First-principles data

1. SrMgCdSbBi (No. 8): GGA-PBEsol energy of mixing from SrMg2SbBi and SrCd2SbBi in the P3m1 structure -6.091 meV/atom